TiPtSe2Te2 [P-3m1], Rh substituting for Pt, 1 in 4
functional: rev-vdW-DF2
electronic DOS in a window of about ±0.4 eV centered on the Fermi energy: 0.627 states/eV per atom
net spin magnetic moment per cell: 0.011 μB
maximum atom-resolved spin moment: 0.003 μB

Y3Si2I [P-3m1], neutral H interstitial, 24-atom cell
functional: GGA-PBE
electronic DOS in a window of about ±0.4 eV centered on the Fermi energy: 0.291 states/eV per atom

Au2IS3 [R-3m], neutral gold vacancy defect (Vac_{Au}) (6-fold site), 24-atom supercell
functional: GGA-PBEsol
remark: doubtful
electronic DOS in a window of about ±0.4 eV centered on the Fermi energy: 0.262 states/eV per atom

FeCoPtNi [Pmmm], Au substituting for Pt, under -1% of biaxial strain in the (001) plane ({001} on the underlying tetragonal axes), 12.5% Au
functional: GGA-PBE
electronic DOS in a window of about ±0.4 eV centered on the Fermi energy: 0.806 states/eV per atom
spin polarisation near the Fermi level: -48.77 %
net spin magnetic moment per cell: 44.68 μB
maximum atom-resolved spin moment: 2.907 μB

Te [P4/mmm]
functional: PBE+D3
electronic DOS in a window of about ±0.4 eV centered on the Fermi energy: 0.585 states/eV per atom

TaWS4 [P-6m2], Fe substituting for W, 1 in 4
functional: PBE+D3(BJ)
electronic DOS in a window of about ±0.4 eV centered on the Fermi energy: 0.475 states/eV per atom
spin polarisation near the Fermi level: 17.48 %
net spin magnetic moment per cell: 1.555 μB
maximum atom-resolved spin moment: 1.413 μB

CHf [I4/mmm], substitutional boron impurity at the carbon site (B_{C}), -0.8% biaxial strain in the (001) plane, 1/16 doping
functional: GGA-PBE
electronic DOS in a window of about ±0.4 eV centered on the Fermi energy: 0.165 states/eV per atom

BIn3N4 [P-43m]
functional: GGA-PBEsol
remark: doubtful
electronic DOS in a window of about ±0.4 eV centered on the Fermi energy: 0.024 states/eV per atom

Co2NiSi6 [P-3m1], neutral antisite cobalt on the nickel sublattice (Co_{Ni}), 36-atom supercell
functional: DFT-LDA
remark: doubtful
electronic DOS in a window of about ±0.4 eV centered on the Fermi energy: 0.253 states/eV per atom

spinel LiTi2O4 [Fd-3m], B substituting for O, 12.5% B
functional: PBE+D2
electronic DOS in a window of about ±0.4 eV centered on the Fermi energy: 0.329 states/eV per atom

C3N5Zr8 [Cm], substitutional silicon impurity at the carbon site (Si_{C}) (site 2 of 3), substitution level 1/9
functional: r²SCAN
electronic DOS in a window of about ±0.4 eV centered on the Fermi energy: 0.274 states/eV per atom

Al4CuRu [P4/mmm]
functional: TPSS
electronic DOS in a window of about ±0.4 eV centered on the Fermi energy: 0.367 states/eV per atom

B6TiW2 [R-3m], neutral hydrogen interstitial (H_{i}), 36-atom supercell
functional: GGA-PBE
electronic DOS in a window of about ±0.4 eV centered on the Fermi energy: 0.384 states/eV per atom

HfW5N6 [P-31m]
functional: GGA-PBE
electronic DOS in a window of about ±0.4 eV centered on the Fermi energy: 0.430 states/eV per atom

CN3Zr4 [R-3m], substitutional oxygen impurity at the nitrogen site (O_{N}) (site 2 of 2), 16.7% O substitution
functional: GGA-PBE
electronic DOS in a window of about ±0.4 eV centered on the Fermi energy: 0.321 states/eV per atom

Ge2Si4TaTi2 [P2]
functional: optB88-vdW
electronic DOS in a window of about ±0.4 eV centered on the Fermi energy: 0.349 states/eV per atom
formation energy referenced to the C222 phases of Ta3Ge2Si4 and Ti3Ge2Si4: -19.91 meV/atom

β-Sn [I41/amd], Pb substituting for Sn, 6.25% Pb
functional: PW91
electronic DOS in a window of about ±0.4 eV centered on the Fermi energy: 0.533 states/eV per atom

Ga5Mo2 [P4/mbm]
functional: DFT-LDA
electronic DOS in a window of about ±0.4 eV centered on the Fermi energy: 0.499 states/eV per atom

CN2Nb3 [P-6m2], neutral nitrogen interstitial (N_{i}), 24-atom supercell
functional: RPBE
electronic DOS in a window of about ±0.4 eV centered on the Fermi energy: 0.235 states/eV per atom

NiPPd [P31m]
functional: GGA-PBEsol
electronic DOS in a window of about ±0.4 eV centered on the Fermi energy: 0.543 states/eV per atom

O4TaW [P-6m2], substitutional vanadium impurity at the tantalum site, substitution level 1/4
functional: rVV10
electronic DOS in a window of about ±0.4 eV centered on the Fermi energy: 0.193 states/eV per atom
spin polarisation near the Fermi level: -24.27 %
net spin magnetic moment per cell: 2.387 μB

HfZr2N3 [I4/mmm]
functional: rev-vdW-DF2
electronic DOS in a window of about ±0.4 eV centered on the Fermi energy: 0.319 states/eV per atom

CrSi2-type Ge2Ta
functional: PBE+rVV10L
electronic DOS in a window of about ±0.4 eV centered on the Fermi energy: 0.337 states/eV per atom

Mo3Mn3Pt2 [P-6m2]
functional: GGA-PBEsol
electronic DOS in a window of about ±0.4 eV centered on the Fermi energy: 0.897 states/eV per atom

Mo2Nb2W3 [R3m], neutral antisite tungsten on the molybdenum sublattice (W_{Mo}) (next to 4 Nb and 4 W), 28-atom supercell
functional: GGA-PBEsol
electronic DOS in a window of about ±0.4 eV centered on the Fermi energy: 0.465 states/eV per atom

Heusler Ag2InLi, substitutional gallium impurity at the lithium site (Ga_{Li}), substitution level 1/8
functional: GGA-PBE
electronic DOS in a window of about ±0.4 eV centered on the Fermi energy: 0.279 states/eV per atom

NiPd [R-3m], substitutional indium impurity at the palladium site (In_{Pd}), 12.5% In substitution
functional: GGA-PBEsol
electronic DOS in a window of about ±0.4 eV centered on the Fermi energy: 1.356 states/eV per atom
spin polarisation near the Fermi level: -54.82 %
maximum atom-resolved spin moment: 0.708 μB

NiAl7 [P-1], neutral Ni vacancy, 32-atom cell
functional: GGA-PBE
electronic DOS in a window of about ±0.4 eV centered on the Fermi energy: 0.400 states/eV per atom

Bi2In3Sb [P3m1]
functional: revPBE+D3
electronic DOS in a window of about ±0.4 eV centered on the Fermi energy: 0.083 states/eV per atom

As4I4IrRh3, 2D sheet
functional: DFT-LDA
remark: doubtful
electronic DOS in a window of about ±0.4 eV centered on the Fermi energy: 0.594 states/eV per atom

TaMoCo6 [P4/mmm], Re substituting for Mo, 1 in 4
functional: rSCAN
electronic DOS in a window of about ±0.4 eV centered on the Fermi energy: 0.585 states/eV per atom
spin polarisation near the Fermi level: -22.62 %
net spin magnetic moment per cell: 9.978 μB
maximum atom-resolved spin moment: 0.654 μB

ordered W0.6Mo0.4N [Cm]
functional: r2SCAN+rVV10
electronic DOS in a window of about ±0.4 eV centered on the Fermi energy: 0.507 states/eV per atom